Computed values

r2SCAN predicts that the (0001) surface plane of Fe$_3$GaSi$_2$ in P6/mmm has a surface energy of 2.0 J/m^2.

r2SCAN predicts that Ba$_2$Nb$_7$O$_6$N$_4$ in I4/mmm has a crystallographic density D$_x$ of 6.75 g/cm^3, a formation energy with respect to competing phases of 267 meV/atom, a cohesive energy of 6.45 eV/atom and a DOS at E$_F$ of 0.38 per eV per atom.

r2SCAN gives Ba$_3$Pd$_2$ in P6$_3$/mmc a volume of 41 Å3/atom.

r²SCAN+U ΔSCF, scaled to measurement predicts that Ba$_5$(BO$_3$)$_3$Br in C222$_1$ (site: Ba4) has an E$_{abs}$(Ce³⁺, lowest 4f→5d) of 3.45 eV and a Ce³⁺ 5d–4f emission energy of 2.95 eV.